Bi4Se3S3 (P2/m) was studied in PBE0 (remark: doubtful: it includes the strain energy of another functional's geometry), where its energy of mixing from Bi2Se3 and Bi2S3 in the R-3m structure equals 6.683 meV/atom.